formula  symmetry  case  functional  remark  result
HfNbGe2O8  P-4m2, No. 115  at 1.5 GPa  GGA-PBE  -  a 3.481 Å; unit-cell edge length c 10.71 Å; ρ 6.970 g/cm3; mean NN distance 1.953 Å; shortest Hf–neighbor distance in the first coordination shell 1.994 Å; longest center-to-vertex distance in the Hf coordination polyhedron 1.994 Å
ordered SnZr0.5Ti0.5O3  Pmm2, No. 25  -  GGA-PBEsol  without LO-TO splitting  highest Γ-point phonon frequency 752 cm⁻¹
NaBiS2  I4_1/amd, No. 141  +3% biaxial strain in the (001) plane, other dimensions held  GGA-PBEsol  -  m_e* 0.16 m_0
1T-CrS2  -  -  rev-vdW-DF2  -  unit-cell edge length c 5.304 Å
Ga2AlAs3  P3m1, No. 156  -  HSE06@PBE  -  calculated direct band gap 1.417 eV
TaW  Cmmm, No. 65  -  rev-vdW-DF2  -  electronic density of states near the Fermi level (within about 0.2 eV) 0.731 states/eV per atom; Fermi-surface average of v_F 6.479 10⁵ m/s; G_H 80.97 GPa; Young's modulus (Voigt–Reuss–Hill average) 219.3 GPa; Poisson's ratio (Voigt–Reuss–Hill average) 0.354; longitudinal acoustic velocity (polycrystalline average) 4.453 km/s
SrAl2ZrO6  P4/mmm  at 8 GPa  rigid-ion Morse (force field)  -  V/N 9.8 Å³ per atom
wurtzite Si0.5Ge0.5  -  -  GFN1-xTB (tight binding)  -  elastic-constant Debye temperature T_D 376.8 K